TASK run on AsBe2PSr in No. 107 finished: effective mass of electrons = 0.28 m0